Relaxed structures from a DFT study of these cases:
- an O vacancy with added NH near the interface of amorphous SiO2 on amorphous InGaZnO4
- an O vacancy near the interface of amorphous SiO2 on amorphous InGaZnO4

They can include metastable forms and reference structures, such as a clean host or a free molecule. Learned potentials proposed many of the starting structures, and made any amorphous part.

A periodic cell (Ga20HIn20NO149Si35Zn20, charge +1, net moment 1 μB), relaxed in HSE06:
246
Lattice="11 0 0 0 11 0 0 0 26.3236" pbc="T T T"
O 4.76 10.331 0.005
Si 9.307 10.09 0.1
O 7.616 9.98 0.182
O 9.755 0.559 0.421
O 6.713 1.912 0.412
O 1.549 7.506 0.52
Zn 8.848 2.165 0.558
O 4.642 3.772 0.557
Zn 0.427 5.817 0.581
Ga 6.269 0.172 0.716
O 2.158 2.511 0.714
O 2.143 10.459 0.813
In 5.386 5.814 0.904
O 9.52 6.063 0.985
O 6.626 7.479 1.12
O 9.987 9.055 1.175
In 8.598 7.612 1.858
Ga 0.925 8.728 1.91
Zn 3.006 3.877 1.96
In 1.907 1.013 2.188
O 9.072 3.229 2.157
O 1.054 4.74 2.184
O 6.039 10.79 2.479
O 4.329 5.417 2.675
Zn 4.609 9.39 2.729
O 2.727 8.47 2.844
Ga 10.701 3.609 2.856
O 10.988 7.49 3.091
O 0.746 10.259 3.118
O 6.006 2.84 3.203
O 0.461 2.015 3.327
O 3.135 2.539 3.429
Zn 7.865 2.482 3.412
O 3.506 10.944 3.361
O 8.161 8.548 3.654
Ga 5.557 4.514 3.793
Zn 3.671 6.997 3.751
Zn 7.415 10.303 3.836
O 7.022 5.612 3.93
Zn 0.817 5.905 3.877
In 5.036 1.205 4.011
O 8.55 0.851 4.219
Ga 2.234 9.85 4.155
O 5.144 8.225 4.285
O 10.367 4.52 4.5
In 10.627 0.619 4.638
Zn 6.848 7.397 4.849
In 9.954 8.159 4.765
O 2.418 6.141 4.941
Ga 2.542 2.194 5.146
O 6.189 10.909 5.275
O 1.716 0.559 5.402
In 8.426 4.938 5.364
O 4.766 4.578 5.458
O 7.293 3.185 5.63
O 2.601 9.018 5.717
O 10.503 9.847 5.712
O 8.6 6.947 5.835
O 4.232 1.861 5.894
Zn 5.085 9.324 5.977
O 0.185 7.026 6.115
In 7.902 1.245 6.335
O 10.082 1.857 6.3
O 1.869 3.546 6.259
Zn 10.865 3.643 6.321
Ga 3.15 4.97 6.276
Ga 1.894 7.516 6.506
Ga 5.659 3.54 6.744
O 6.246 7.967 6.983
In 1.984 10.482 7.246
O 9.447 4.79 7.307
O 2.988 6.367 7.447
Ga 10 6.639 7.502
O 8.153 10.547 7.505
Ga 4.493 0.973 7.618
O 6.111 1.849 7.611
Zn 10.016 9.839 7.582
O 4.253 10.149 7.557
O 6.57 4.919 7.727
O 3.988 3.88 7.886
Ga 7.53 8.867 7.92
O 2.739 1.239 8.195
O 1.605 8.621 8.202
Zn 10.335 1.643 8.316
O 9.217 8.136 8.274
Ga 2.382 3.008 8.412
Zn 5.719 6.634 8.393
O 8.47 2.231 8.466
O 0.298 10.973 8.456
Ga 7.967 4.033 8.608
O 0.551 3.237 8.703
O 0.353 6.184 8.806
Ga 6.799 1.492 9.395
In 2.311 6.958 9.386
O 4.371 7.63 9.503
Ga 10.787 4.66 9.608
O 6.843 9.119 9.632
O 5.022 0.705 9.682
In 4.741 9.619 9.684
Zn 4.821 4.064 9.784
Zn 0.897 9.612 9.947
O 6.619 3.309 9.95
O 8.964 4.863 9.954
O 3.109 3.008 10.222
O 6.36 6.191 10.482
O 3.524 5.554 10.563
O 2.834 10.101 10.74
O 7.634 0.726 10.853
In 3.142 1.104 10.945
In 8.304 9.736 10.93
O 10.295 10.285 10.889
O 1.382 7.981 11.111
Ga 7.972 5.8 11.248
O 0.566 4.888 11.281
Ga 4.806 6.737 11.311
O 9.774 2.438 11.454
Zn 2.423 4.261 11.514
Ga 10.604 0.841 11.847
In 7.758 2.644 11.819
O 9.078 7.194 11.784
O 1.288 1.555 11.99
O 4.73 8.484 12.063
In 0.175 6.773 12.259
O 5.747 2.504 12.368
Zn 10.666 3.726 12.594
O 7.633 4.61 12.617
In 2.688 8.923 12.699
O 7.607 9.398 12.88
O 3.631 1.114 13.018
O 4.561 5.695 13.071
O 2.174 6.849 13.396
O 9.923 10.94 13.425
Si 5.127 1.52 13.523
O 2.46 4.157 13.451
Ga 5.696 9.197 13.536
O 5.943 0.109 13.629
Zn 8.422 7.774 13.55
O 10.393 5.398 13.662
Zn 7.9 0.146 13.825
O 1.408 10.186 13.794
In 5.936 4.199 13.869
Si 3.118 5.613 13.893
In 1.969 2.027 13.994
O 8.258 2.035 14.03
O 10.598 8.32 13.954
O 10.891 2.584 14.147
Si 10.91 9.971 14.256
O 6.429 7.76 14.462
O 4.018 9.274 14.504
O 5.095 2.511 14.77
H 10.827 7.835 14.761
Si 9.503 2.489 14.98
Si 9.796 5.387 15.16
N 8.597 6.647 15.202
O 9.162 3.973 15.547
O 6.395 5.259 15.504
O 3.422 5.64 15.479
Si 6.89 6.746 15.634
O 10.398 10.037 15.794
O 2.111 1.995 15.97
Si 4.04 9.705 16.079
O 9.742 1.529 16.249
O 10.962 5.841 16.167
O 5.377 10.597 16.269
O 2.735 10.514 16.547
O 7.893 10.775 16.489
Si 9.49 0.018 16.73
Si 3.553 5.122 17.015
O 4.364 3.75 17.073
O 6.622 7.346 17.095
O 4.221 8.453 17.066
Si 2.459 1.006 17.161
Si 6.487 0.195 17.254
O 6.286 1.791 17.402
O 2.036 4.97 17.582
Si 0.544 5.575 17.656
Si 5.217 7.502 17.902
O 3.77 1.431 18.028
Si 4.941 2.542 17.953
O 4.391 6.125 17.977
O 1.242 0.935 18.218
O 0.571 7.056 18.302
O 9.897 10.777 18.254
O 10.553 4.601 18.483
O 6.447 10.536 18.725
Si 10.916 0.742 19.087
O 10.079 2.11 19.28
O 5.694 8.1 19.332
O 5.34 3.117 19.416
O 2.602 8.158 19.623
Si 1.162 7.432 19.747
Si 10.321 3.623 19.756
Si 5.854 9.622 19.912
O 3.108 4.018 20.441
O 4.341 9.998 20.358
O 0.286 0.082 20.5
O 0.171 8.445 20.517
O 1.357 6.065 20.567
O 0.639 3.571 20.671
Si 4.69 3.866 20.675
O 9.09 4.142 20.686
O 5.237 5.381 20.868
Si 3.331 8.863 20.894
Si 1.771 4.607 21.096
O 6.734 9.786 21.243
Si 0.613 9.765 21.361
O 2.182 9.619 21.738
O 4.045 7.686 21.76
O 4.961 3.021 22.02
Si 5.001 6.424 22.079
Si 8.81 3.986 22.273
O 6.469 6.967 22.424
O 7.534 3.046 22.527
O 1.911 4.746 22.689
O 10.825 9.837 22.743
O 8.892 8.053 22.839
Si 6.757 10.377 22.771
O 6.076 0.841 22.856
Si 6.107 2.437 22.99
O 10.15 3.447 22.991
O 8.528 5.426 23.012
O 8.334 10.618 23.09
Si 7.846 6.896 23.218
O 4.357 5.583 23.333
Si 9.425 9.484 23.414
O 6.098 9.376 23.828
Si 2.909 5.079 23.898
O 5.778 2.885 24.515
Si 10.557 3.47 24.562
O 2.352 6.361 24.732
O 0.721 2.384 24.819
O 2.954 3.713 24.782
O 7.572 6.935 24.824
O 9.673 9.42 24.997
O 2.967 0.938 25.101
O 2.823 9.102 25.071
O 10.878 4.956 25.165
O 9.121 3.201 25.305
Si 2.232 2.383 25.419
In 8.691 5.286 25.631
In 6.175 8.47 25.621
Si 2.744 7.596 25.706
Si 3.155 10.498 25.874
Si 5.945 3.226 26.084
O 4.297 7.298 26.18
O 6.866 4.567 26.307

A periodic cell (Ga20HIn20NO149Si35Zn20, charge +2), relaxed in HSE06:
246
Lattice="11 0 0 0 11 0 0 0 26.3236" pbc="T T T"
O 6.846 4.576 0
O 4.729 10.335 0.028
Si 9.293 10.094 0.101
O 7.601 9.987 0.171
O 9.744 0.56 0.43
O 6.695 1.922 0.416
Zn 8.838 2.167 0.539
O 1.529 7.512 0.521
O 4.617 3.782 0.562
Zn 0.412 5.822 0.566
Ga 6.256 0.179 0.703
O 2.125 2.506 0.701
O 2.107 10.447 0.806
In 5.371 5.829 0.904
O 9.506 6.066 0.987
O 6.603 7.5 1.133
O 9.969 9.059 1.181
Zn 3.005 3.874 1.932
In 8.581 7.615 1.858
Ga 0.913 8.74 1.897
O 9.093 3.222 2.144
In 1.902 1.011 2.174
O 1.063 4.746 2.17
O 6.044 10.798 2.471
O 4.333 5.424 2.682
Zn 4.607 9.392 2.688
Ga 10.718 3.61 2.843
O 2.725 8.47 2.835
O 10.998 7.496 3.094
O 0.742 10.264 3.121
O 6.03 2.853 3.206
O 3.505 10.943 3.338
O 0.493 2.032 3.353
O 3.159 2.539 3.401
Zn 7.883 2.469 3.385
Zn 3.678 7.004 3.739
O 8.171 8.545 3.667
Ga 5.566 4.524 3.787
Zn 7.417 10.301 3.819
O 7.034 5.62 3.929
Zn 0.84 5.911 3.851
In 5.038 1.211 3.972
Ga 2.243 9.846 4.141
O 8.564 0.844 4.208
O 5.151 8.236 4.256
O 10.381 4.527 4.486
In 10.64 0.606 4.625
Zn 6.856 7.4 4.836
In 9.974 8.156 4.769
O 2.428 6.151 4.948
Ga 2.537 2.197 5.108
In 8.445 4.938 5.341
O 6.194 10.926 5.259
O 1.732 0.556 5.392
O 4.781 4.586 5.46
O 7.314 3.188 5.649
O 2.608 9.022 5.712
O 10.529 9.843 5.725
O 4.238 1.878 5.861
O 8.626 6.942 5.85
Zn 5.093 9.332 5.93
O 0.211 7.037 6.137
O 1.878 3.545 6.234
In 7.911 1.228 6.312
O 10.1 1.843 6.291
Zn 10.88 3.628 6.278
Ga 3.158 4.955 6.266
Ga 1.933 7.502 6.491
Ga 5.673 3.526 6.723
O 6.243 7.95 6.934
In 1.968 10.475 7.227
O 9.465 4.772 7.296
O 3.054 6.368 7.441
Ga 4.492 0.966 7.541
Ga 10.014 6.627 7.496
O 4.28 10.141 7.528
O 8.146 10.518 7.485
O 6.109 1.828 7.596
Zn 10.011 9.83 7.585
O 6.564 4.901 7.738
O 3.994 3.861 7.894
Ga 7.536 8.827 7.881
O 2.762 1.21 8.18
O 1.665 8.614 8.227
Zn 10.358 1.629 8.297
Zn 5.664 6.608 8.289
O 9.223 8.117 8.29
O 8.482 2.193 8.441
Ga 2.413 2.971 8.433
O 0.303 10.948 8.47
Ga 7.998 4.002 8.557
O 0.589 3.203 8.709
O 0.388 6.166 8.81
Ga 6.807 1.452 9.357
In 2.346 6.931 9.379
O 4.412 7.616 9.506
Ga 10.838 4.631 9.593
O 6.841 9.079 9.592
In 4.75 9.622 9.613
O 5.04 0.689 9.703
Zn 4.861 4.037 9.765
O 6.66 3.272 9.927
O 9.015 4.787 9.926
Zn 0.937 9.573 9.938
O 3.141 2.976 10.248
O 6.411 6.154 10.508
O 3.577 5.544 10.593
O 7.663 0.664 10.809
O 2.89 10.074 10.782
In 8.327 9.673 10.862
O 10.328 10.195 10.911
In 3.229 1.078 10.997
O 1.433 7.939 11.126
Ga 8.048 5.763 11.179
O 0.601 4.837 11.291
Ga 4.864 6.763 11.266
O 9.851 2.342 11.436
Zn 2.471 4.247 11.527
In 7.83 2.574 11.731
O 9.167 7.141 11.724
Ga 10.663 0.744 11.86
O 1.349 1.436 12.051
O 4.765 8.431 12.144
O 5.805 2.496 12.315
In 0.242 6.717 12.266
O 7.776 4.544 12.55
Zn 10.657 3.683 12.569
In 2.708 8.887 12.707
O 7.57 9.286 12.815
O 3.708 1.183 13.095
O 4.66 5.718 13.13
O 2.222 6.808 13.424
Zn 8.47 7.714 13.449
O 9.927 10.842 13.441
Si 5.22 1.58 13.543
O 2.553 4.143 13.473
O 6.014 0.154 13.638
Ga 5.687 9.283 13.553
In 6.048 4.226 13.68
O 10.411 5.365 13.679
Zn 7.955 0.082 13.753
Si 3.194 5.597 13.918
O 1.368 10.017 13.858
In 1.988 2.031 14.01
O 8.307 1.982 13.961
O 10.487 8.203 14.046
O 10.917 2.583 14.149
Si 10.869 9.862 14.316
O 3.998 9.352 14.503
O 5.306 2.637 14.753
H 10.775 7.715 14.839
Si 9.517 2.429 14.948
O 6.985 5.641 15.046
N 8.316 6.418 15.036
O 6.475 8.329 14.953
Si 9.72 5.318 15.125
O 9.129 3.902 15.537
O 3.545 5.659 15.502
Si 6.907 7.107 15.802
O 10.323 9.958 15.839
O 2.195 1.982 15.971
Si 4.042 9.744 16.09
O 9.758 1.473 16.213
O 10.736 5.956 16.191
O 5.315 10.719 16.287
O 2.725 10.491 16.634
O 7.855 10.786 16.559
Si 9.458 10.993 16.761
Si 3.461 5.12 17.039
O 4.313 8.455 17.02
O 4.369 3.806 17.119
Si 2.464 1.009 17.197
Si 6.449 0.241 17.291
O 6.508 7.01 17.312
O 1.894 4.931 17.412
O 6.276 1.84 17.456
Si 0.444 5.619 17.628
Si 4.926 2.579 18.009
Si 5.077 7.467 18.022
O 3.754 1.472 18.078
O 4.138 6.166 18.085
O 1.214 0.985 18.21
O 0.606 7.087 18.273
O 9.888 10.792 18.282
O 10.471 4.661 18.484
O 6.377 10.54 18.741
Si 10.898 0.784 19.095
O 10.051 2.15 19.258
O 5.605 8.125 19.392
O 5.33 3.162 19.459
O 2.6 8.21 19.637
Si 1.162 7.472 19.735
Si 10.268 3.662 19.753
Si 5.799 9.659 19.957
O 3.067 4.031 20.424
O 4.3 10.05 20.422
O 0.279 0.133 20.506
O 1.349 6.103 20.548
O 0.153 8.488 20.477
O 0.593 3.625 20.652
Si 4.645 3.902 20.706
O 9.035 4.162 20.684
O 5.172 5.425 20.884
Si 3.294 8.901 20.943
Si 1.739 4.64 21.089
O 6.71 9.809 21.264
Si 0.571 9.798 21.355
O 4 7.72 21.804
O 2.128 9.639 21.769
O 4.907 3.057 22.051
Si 4.959 6.455 22.113
Si 8.767 4 22.275
O 6.432 6.989 22.439
O 7.488 3.064 22.524
O 1.889 4.773 22.679
O 10.761 9.864 22.719
O 8.849 8.072 22.844
Si 6.712 10.4 22.796
O 6.028 0.863 22.856
Si 6.064 2.458 23.001
O 10.114 3.457 22.976
O 8.494 5.441 23.014
O 8.284 10.636 23.136
Si 7.813 6.909 23.228
O 4.329 5.599 23.358
Si 9.383 9.5 23.424
O 6.037 9.399 23.841
Si 2.878 5.082 23.904
O 5.75 2.901 24.528
Si 10.525 3.471 24.548
O 2.318 6.355 24.746
O 0.687 2.381 24.802
O 2.921 3.707 24.771
O 7.545 6.944 24.835
O 9.668 9.423 25.001
O 2.936 0.931 25.095
O 2.806 9.099 25.065
O 10.85 4.955 25.158
O 9.087 3.206 25.289
Si 2.196 2.376 25.405
In 8.67 5.291 25.634
In 6.151 8.477 25.626
Si 2.723 7.597 25.706
Si 3.128 10.494 25.871
Si 5.923 3.236 26.095
O 4.277 7.301 26.179
